Compound; Symmetry; Case; Method; Result; experiment
tetragonal AlCuCoRu; P4mm, No. 99; [001]–[110] shear strain: +3%; PBEsol+SOC; net spin moment 0.39 Bohr magnetons per atom; -
monoclinic Ni3Co3Ge2Si4; Pm, No. 6; [100]–[010] shear strain: +1.12%; PBEsol; "density of states N(E) averaged over approximately EF ± 0.4 eV 0.535 states/eV per atom; E(ε) − E(0) 0.551 meV atom⁻¹; tangential stress 1.356 GPa"; -
YRh2P2; P4/nmm; +2% uniaxial strain along [001]; PBEsol+DMFT; "largest persistent d-electron local moment in the paramagnet 0.083 μB; largest equal-time local magnetic moment of any d shell 1.214 μB; quasiparticle mass renormalization 1.079"; -
rhombohedral Bi6NbO12; R-3, No. 148; -; vdW-DF2; cell volume per atom 16.5 Å³ per atom; -
monoclinic ordered Sn0.2Si0.8C; Cm, No. 8; -; PBEsol; electron band mass 0.29 m_0; -
C7Cl5N; Pc; -; GW (G0W0 from r²SCAN); calculated Eg (direct) 5.453 eV; -
Fe4Pt6CoNi; P4/mmm; at 2 GPa; r2SCAN; cell volume per atom 13.6 Å³ per atom; -
trigonal PdCoIr2Si2; P3m1, No. 156; (0001) in-plane biaxial strain of -1%; PBEsol; "density of states N(E) averaged over approximately EF ± 0.4 eV 0.641 states/eV per atom; degree of spin polarisation around EF -25.77 %; largest atomic spin magnetic moment 1.115 μB; E(ε) − E(0) 3.353 meV atom⁻¹; average in-plane stress (σxx + σyy)/2 (tensile > 0) -4.119 GPa"; -
cubic RhFe3; Fm-3m, No. 225; -; WC; net spin moment 2.24 Bohr magnetons per atom; Fe0.75Rh0.25 (alloy): saturation moment per atom 2.39 μB (0 K)
trigonal TiCdInCl6; P312, No. 149; -; r2SCAN; "GH 7.18 GPa; Hill-averaged Young's modulus 19.12 GPa; c11 41.87 GPa; c12 23.50 GPa; c13 13.81 GPa; c33 15.48 GPa"; -
tetragonal AgNi4Ca2As3; P-4m2, No. 115; -; PET-OMat-S (machine-learned potential); formation energy -0.53 eV/atom; -
trigonal TaBaSbO6; P312, No. 149; -; PBEsol; cell volume per atom 15.7 Å³ per atom; -